GW (G₀W₀@HSE06) gives PdF2-type NiF2 [Pa-3] a calculated Eg of 7.72 eV. Measurements on NiF2 (P42/mnm) find a band gap of 9.0 eV.

PBEsol+D3(BJ) predicts that ordered In0.25Al0.75Sb0.25As0.75 [Pmm2] has a calculated Eg of 0.81 eV.